When Al<sub>2</sub>MoO<sub>6</sub> in P4<sub>2</sub>/mnm is calculated with DFT-r2SCAN, the highest polar LO phonon frequency is 851 cm⁻¹. We ran DFT-r2SCAN on Zn2VO3(PO4) in Cm and found that its highest polar LO phonon frequency is 1133 cm⁻¹. When ZrOTe in P4/nmm is calculated with r²SCAN and r²SCAN+rVV10, the highest polar LO phonon frequency is 605 cm⁻¹. Measurements on KF (Fm-3m) find a zone-centre LO phonon of 326 cm⁻¹ (cubic). When carobbiite (KF) is calculated with DFT-r2SCAN, the highest polar LO phonon frequency is 324 cm⁻¹. When Ba3SrF8 in I4/mmm is calculated with DFT-r2SCAN, the highest polar LO phonon frequency is 351 cm⁻¹. When GaMoO<sub>4</sub> in I4<sub>1</sub>md is calculated with r²SCAN+U and HSE06, the highest polar LO phonon frequency is 811 cm⁻¹. We ran DFT-r2SCAN on Mg<sub>2</sub>AlSbO<sub>6</sub> in R3 and found that its highest polar LO phonon frequency is 793 cm⁻¹. When monoclinic V<sub>2</sub>O<sub>3</sub> is calculated with r²SCAN+U and HSE06, the highest polar LO phonon frequency is 767 cm⁻¹. We ran r²SCAN+U+rVV10 and HSE06 on VF<sub>3</sub>·2H<sub>2</sub>O in P2<sub>1</sub>/c and found that its highest polar LO phonon frequency is 3494 cm⁻¹. When ZnNiP<sub>2</sub>O<sub>7</sub> in P2<sub>1</sub>/c is calculated with r²SCAN+U and HSE06, the highest polar LO phonon frequency is 1244 cm⁻¹. When ZnSnSbP in Cc is calculated with r²SCAN and r²SCAN+rVV10, the highest polar LO phonon frequency is 343 cm⁻¹. When SrBiSbO<sub>6</sub> in P-31c is calculated with DFT-r2SCAN, the highest polar LO phonon frequency is 649 cm⁻¹. We ran DFT-r2SCAN on SrGa<sub>2</sub>S<sub>4</sub> in Cccm and found that its highest polar LO phonon frequency is 387 cm⁻¹. We ran DFT-r2SCAN on Sm3WO6(BO3) in P63 and found that its highest polar LO phonon frequency is 1362 cm⁻¹. We ran DFT-r2SCAN on Ba2Mg3F10 in C2/m and found that its highest polar LO phonon frequency is 570 cm⁻¹. We ran DFT-r2SCAN on CuScAs2O7 in C2 and found that its highest polar LO phonon frequency is 987 cm⁻¹. We ran DFT-r2SCAN on Ba<sub>5</sub>Zn<sub>2</sub>(BO<sub>3</sub>)<sub>4</sub>F<sub>2</sub> in C2/c and found that its highest polar LO phonon frequency is 1373 cm⁻¹. We ran r²SCAN and r²SCAN+rVV10 on Ge<sub>2</sub>SiAs<sub>3</sub> in C2/m and found that its highest polar LO phonon frequency is 429 cm⁻¹. We ran r²SCAN and r²SCAN+rVV10 on HfZr<sub>3</sub>S<sub>8</sub> in R-3m and found that its highest polar LO phonon frequency is 345 cm⁻¹. When LiLa<sub>2</sub>FeO<sub>6</sub> in R-3 is calculated with r²SCAN+U and HSE06, the highest polar LO phonon frequency is 691 cm⁻¹. We ran DFT-r2SCAN on IrSi<sub>3</sub>As<sub>2</sub> in P1 and found that its highest polar LO phonon frequency is 518 cm⁻¹. When EuTmCuS3 in Cmcm is calculated with PBEsol+U, the highest polar LO phonon frequency is 298 cm⁻¹. When CuRhSnS<sub>4</sub> in Imma is calculated with DFT-r2SCAN, the highest polar LO phonon frequency is 386 cm⁻¹. When Ti3Pt4Sb4 in I-42m is calculated with DFT-r2SCAN, the highest polar LO phonon frequency is 276 cm⁻¹.